Simulation summary

[ωB97M-V//ωB97X-D3(BJ)] homogeneous gas-phase protolytic reaction between Al(CH₃)₂Cl and CH₃SH producing Al(CH₃S)(CH₃)Cl and CH₄: heat of reaction ΔH at 298 K = -102.3 kJ/mol, ΔGr at 1 bar and 100 °C = -90.4 kJ/mol, ΔGr at 1 bar and 200 °C = -86.9 kJ/mol, ΔGr at 1 bar and 300 °C = -83.1 kJ/mol, ΔGr at 1 bar and 400 °C = -79.3 kJ/mol
[r2SCAN+rVV10//rev-vdW-DF2] the reaction Si2H6* → SiH3SiH2* + H* on Ni/Si-terminated NiSi(111) precovered with 1.9 dmap per nm², 1.54 nm² cell, dmap: 1-dimethylamino-2-propoxide (remark: the same calculation in rev-vdW-DF2 missed its lab check on clean surfaces' barriers; the layer has a lower arrangement that the search missed; the surface itself rearranges; the clean surface's cell may differ in width; the clean surface's value is doubtful): ETS(covered) − ETS(clean), both relative to the gas phase = 0.14 eV
[rev-vdW-DF2] (001) face of bare monoclinic ZrO₂, ordered monolayer of the thiol C18H38S (R-SH → RS* + H*, R = octadecyl, H* on a surface anion), areal density 3.73 nm⁻², 1-molecule supercell: gauche defect count of the molecular tails = 0 per cell, average number of bonds between adsorbate and surface, Nb = 2 per molecule, mean d(S_mol–Zr_surf) = 2.79 Å
[r2SCAN with semicore states] amorphous phase of In-Ga-Zn-O with 3:2:1 cation stoichiometry, O atom (bonded to 1 In, 1 Ga and 1 Zn at 1.84 to 2.09 Å), quenched structure 4, no defects (remark: such values missed their lab check; a learned potential made the glass; the sign means little, as η is near 1): NQCC C_Q for ¹⁷O = 5.21 MHz
[rev-vdW-DF2] Ni(CH3C(O)CHC(CH2)O)(acac) adsorbed on Al-terminated Ni2Al3(10-11), acac: acetylacetonate (remark: this method missed its lab check): reaction energy to form it from solid nickel and gaseous CH₄, H₂O and H₂ = 5.98 eV
[DFT (r2SCAN)] rhombohedral LaAlO3 (R-3c), interstitial Mo (remark: the guest may have taken a host atom's site): QTAIM charge of the Mo atom with the defect in the +6 charge state = 2.87 e, QTAIM charge of the Mo atom with the defect in the +5 charge state = 2.60 e, QTAIM charge of the Mo atom with the defect in the +4 charge state = 2.29 e
[r2SCAN+rVV10] periodic anatase TiO₂/SnO₂ (100) heterostructure, 2 and 2 cation planes in turn, stress-free, space group Pmna (remark: not checked against measurements): ECN of Sn = 6, maximum displacement d_max of Sn from its ideal site = 0.03 Å, maximum displacement d_max of O from its ideal site = 0.09 Å
[DFT (r2SCAN)] amorphous In-Ga-O with In:Ga = 2:1, In atom (bonded to 5 O and 1 H; to 6 O without the defect; 2.17 Å from the defect) at an O vacancy holding one H (charge +1; as H on metal; the missing O was bonded to 4 In; nearest metals In at 2.2 Å, In at 2.2 Å, In at 2.4 Å, In at 2.6 Å and In at 3.6 Å) (remark: such values missed their lab check, which had only other elements; a learned potential made the glass): ¹¹⁵In C_Q = 261 MHz, quadrupolar asymmetry parameter ηQ = 0.66
[rev-vdW-DF2] reaction ZrCp2Cl2* + AlH2* → ZrCp2Cl* + AlH2Cl* on Al-terminated D023-ZrAl3(110) (remark: this method puts whole depositions too far uphill): energy of reaction with all species adsorbed separately = -0.68 eV
[DFT (r2SCAN)] GeTe (R3m), polar rhombohedral structure, in shear on (10-11) along [-12-10], other stresses relaxed (remark: this method missed its lab check; the functionals may not fail in the same way): theoretical strength as a fraction of the shear modulus (τth/μ) = 0.053
[PBEsol on r2SCAN geometries] Ag (Fm3̄m, No. 225), W at a substitutional site (W_Ag): local magnetic moment on W = 0.71 μ_B
[rev-vdW-DF2//r2SCAN+rVV10] adsorbate-free Ge(100) reconstructed p(2×2) with buckled dimers, reaction Si2Cl6 → SiCl3* + SiCl3* (dissociative adsorption; SiCl3 = trichlorosilyl), surface supercell of 1.28 nm² (remark: not checked against measurements): reaction energy relative to the separated reactants = -2.06 eV
[DFT (PBEsol)] amine-functionalized monoclinic HfO₂(001) (3.8 bridging NH₂ per nm², 3.8 bridging OH per nm²), band of the bend of NH bonded to two Hf and Si (mixed with the Si-N stretch of NH bonded to two Hf and Si; rock of CH3 bonded to Si; the lower in wavenumber of 2 such; 2 modes per cell) at the reacting site after the step N-H* + SiMe3(NMe2) → N-SiMe3* + HNMe2, simulation cell of 1.1 nm² (remark: such values missed their lab check in r2SCAN+rVV10; the product may have lower forms): harmonic band position averaged over modes with intensities as weights = 779 cm⁻¹
[r2SCAN ΔSCF] zinc blende GaAs (F4̄3m, No. 216), complex of a Be-on-Ga substitution and a Si-on-Ga substitution (Be_Ga–Si_Ga), charge 0, atom: Si with 4 As at 2.39 to 2.41 Å, part of the defect (remark: such values missed their lab check; one k-point can split like atoms by about 0.3 eV; the frozen core may make Si's shifts 10 to 20% too large): Si 2p BE shift referenced to the silicon-on-gallium defect with charge +1 = -0.27 eV, initial-state contribution to the Si 2p core-level shift relative to substitutional Si on the Ga site in charge state +1 = -0.27 eV, final-state relaxation contribution to the Si 2p BE shift (reference: Si on the Ga sublattice at charge +1) = 0.00 eV
[harmonic transition-state theory on rev-vdW-DF2] reaction Mo(C6H6)2* → Mo(cyclo[CCHCHCHCHCH])(C6H6)* + H* on Si-terminated tetragonal MoSi2(112) precovered with 19.4 Mo per nm², A = 1.65 nm² (remark: this method missed its lab check on clean surfaces' barriers; the surface itself rearranges; an adsorbed state may be short-lived; the barrier may be far too high, as the path may not begin at the reactant's lowest pose; may be too fast, as any rise to the separated fragments isn't counted): log10 of the forward rate coefficient in s⁻¹ at 200 °C = -1.8, log10 of the forward rate coefficient in s⁻¹ at 300 °C = 0.9, log10 of the forward rate coefficient in s⁻¹ at 400 °C = 2.8
[r2SCAN-D4//ωB97X-D3(BJ)] abstraction reaction WOF₄ + SiCl₃ → WOF₃ + SiCl₃F in the gas phase (remark: the same calculation in ωB97M-V missed its lab check on transition metals' reaction enthalpies; strong spin-orbit coupling is left out): heat of reaction ΔH at 298 K = -72.5 kJ/mol